Calculated properties

1. reaction As(CF3)2(g) + e⁻ → As(CF3)(g) + CF3⁻(g): B2GP-PLYP-D3(BJ)//ωB97X-D3(BJ) (remark: not checked against measurements) thermochemical onset at 0 K 0.72 eV
2. gas-phase ion-pair formation e⁻ + 2-C4F6 → CF3CCCF2⁺ + F⁻ + e⁻, parent molecule: hexafluoro-2-butyne: r2SCAN-D4//ωB97X-D3(BJ) (remark: not checked against measurements) thermochemical onset at 0 K 10.02 eV
3. gas-phase dissociative electron attachment e⁻ + nPrSH → CH3CH2CHSH + H⁻, parent molecule: 1-propanethiol: CCSD(T)//ωB97X-D3(BJ) (remark: not checked against measurements) thermochemical onset at 0 K 3.26 eV
4. the gas-phase dissociative electron attachment e⁻ + MoO2Cl(OH) → MoO2(OH)⁻ + Cl: ωB97M-V//ωB97X-D3(BJ) (remark: not checked against measurements) thermochemical onset at 0 K 2.20 eV
5. gas-phase dissociative electron attachment e⁻ + SiBr(OMe)2 → Si(OMe)2 + Br⁻: B2GP-PLYP-D3(BJ)//ωB97X-D3(BJ) (remark: not checked against measurements) thermochemical onset at 0 K -1.17 eV
6. electron-induced loss of a singly charged hydrogen cation from gas-phase ZrH4 leaving neutral ZrH3 and 2 free electrons: ωB97M-V//ωB97X-D3(BJ) (remark: not checked against measurements) thermochemical onset at 0 K 16.52 eV
7. dissociative electron attachment to gas-phase SnCl2(NH2) yielding Cl⁻ and SnCl(NH2): PBE0-D3(BJ)//ωB97X-D3(BJ) (remark: not checked against measurements) thermochemical onset at 0 K -1.49 eV
8. the gas-phase dissociative electron attachment e⁻ + AlH(NMe2)2 → Al(NMe2)2 + H⁻: PBE0-D3(BJ)//ωB97X-D3(BJ) (remark: not checked against measurements) thermochemical onset at 0 K 2.92 eV
9. polar dissociation of an isolated Ge(OH)3 molecule to Ge(OH)2⁺ and OH⁻ by electron impact: B2GP-PLYP-D3(BJ)//ωB97X-D3(BJ) (remark: not checked against measurements) thermochemical onset at 0 K 10.01 eV
10. the gas-phase dissociative electron attachment e⁻ + TeCl(OEt) → TeCl⁻ + OEt: CCSD(T)//ωB97X-D3(BJ) (remark: not checked against measurements; a structure keeps a stray imaginary mode) thermochemical onset at 0 K 0.00 eV
11. reaction AlFI2(g) + e⁻ → AlFI⁺(g) + I⁻(g) + e⁻: PBE0-D3(BJ)//ωB97X-D3(BJ) (remark: not checked against measurements) thermochemical onset at 0 K 8.24 eV
12. CH2Cl⁺ + Cl + 2e⁻ channel in electron ionization of gaseous CH2Cl2: ωB97M-V//ωB97X-D3(BJ) thermochemical onset at 0 K 12.03 eV
13. electron-induced loss of a singly charged iodine cation from gas-phase CF3I leaving neutral CF3 and 2 free electrons: ωB97M-V//ωB97X-D3(BJ) thermochemical onset at 0 K 12.59 eV
14. gas-phase dissociative ionization e⁻ + YMeCl2 → YMeCl⁺ + Cl + 2 e⁻: B2GP-PLYP-D3(BJ)//ωB97X-D3(BJ) (remark: not checked against measurements) thermochemical onset at 0 K 11.47 eV
15. gas-phase electron-impact dissociative ionization e + RhCl2(NH2) → RhCl2⁺ + NH2 + 2e: ωB97M-V//ωB97X-D3(BJ) (remark: not checked against measurements; a ground state's spin is unsure) thermochemical onset at 0 K 12.30 eV
16. electron-induced loss of a singly charged oxygen cation from gas-phase IrO2Br2 leaving neutral IrOBr2 and 2 free electrons: ωB97M-V//ωB97X-D3(BJ) (remark: not checked against measurements) thermochemical onset at 0 K 16.79 eV
17. the gas-phase dissociative electron attachment e⁻ + AlMeBr2 → AlBr2 + CH3⁻: r2SCAN-D4//ωB97X-D3(BJ) (remark: not checked against measurements) thermochemical onset at 0 K 3.34 eV
18. electron-impact ion-pair formation of B⁺ and I⁻ from gas-phase BI: B2GP-PLYP-D3(BJ)//ωB97X-D3(BJ) (remark: not checked against measurements) thermochemical onset at 0 K 8.86 eV
19. NbO2⁺ + F + 2e⁻ channel in electron ionization of gaseous NbO2F: ωB97M-V//ωB97X-D3(BJ) (remark: not checked against measurements) thermochemical onset at 0 K 13.91 eV
20. gas-phase dissociative electron attachment e⁻ + Si(NH2)(NMe2) → Si(NH2)⁻ + NMe2: r2SCAN-D4//ωB97X-D3(BJ) (remark: not checked against measurements; a ground state's spin is unsure) thermochemical onset at 0 K 3.31 eV
21. reaction AlCl2Br(g) + e⁻ → AlClBr⁺(g) + Cl⁻(g) + e⁻: ωB97M-V//ωB97X-D3(BJ) (remark: not checked against measurements) thermochemical onset at 0 K 8.99 eV
22. electron-induced loss of a singly charged bromine cation from gas-phase PtBr3 leaving neutral PtBr2 and 2 free electrons: r2SCAN-D4//ωB97X-D3(BJ) (remark: not checked against measurements) thermochemical onset at 0 K 13.51 eV
23. gas-phase dissociative electron attachment e⁻ + Ti(NH2)2(NMe2) → Ti(NH2)(NMe2) + NH2⁻: B2GP-PLYP-D3(BJ)//ωB97X-D3(BJ) (remark: not checked against measurements; a structure keeps a stray imaginary mode) thermochemical onset at 0 K 3.47 eV
24. I atom elimination from ReI3 upon gas-phase electron capture to leave the ReI2⁻ anion: CCSD(T)//ωB97X-D3(BJ) (remark: not checked against measurements) thermochemical onset at 0 K -0.35 eV